DFT results

| Crystal | Space group | Case | Method | Result |
|---|---|---|---|---|
| Cu4NbPt | F-43m, No. 216 | - | r²SCAN-L | density of states within about 0.2 eV of the Fermi energy 0.606 states/eV per atom |
| AuBi4In3 | I-42m, No. 121 | - | rev-vdW-DF2 | density of states within about 0.2 eV of the Fermi energy 0.526 states/eV per atom |
| InLaN4Sc2 | I4/mmm, No. 139 | with the lattice vectors of YSc2InN4 | r2SCAN meta-GGA | density of states within about 0.2 eV of the Fermi energy 0.141 states/eV per atom |
| Ni5Al4Si | P4/mmm | - | HSE06 hybrid DFT | density of states within about 0.2 eV of the Fermi energy 0.266 states/eV per atom |
| C2Ge2Mn3V | P3m1, No. 156 | - | r2SCAN meta-GGA | density of states within about 0.2 eV of the Fermi energy 0.313 states/eV per atom; degree of spin polarisation around EF -47.49 %; maximum site-projected spin moment 2.385 μB |
| Hf4PSi | I422, No. 97 | - | r²SCAN+D3(BJ) | density of states within about 0.2 eV of the Fermi energy 0.304 states/eV per atom |
| AlH6Rh | R-3m, No. 166 | - | revTPSS | density of states within about 0.2 eV of the Fermi energy 0.132 states/eV per atom |
| As2CuSr2Zn | P-6m2, No. 187 | - | DFT (PBEsol) | density of states within about 0.2 eV of the Fermi energy 0.485 states/eV per atom; modulus of rigidity (Hill average) 34.55 GPa; Hill Young's modulus EH 86.16 GPa; elastic constant C11 120.4 GPa; elastic constant C12 44.16 GPa; elastic constant C13 30.51 GPa |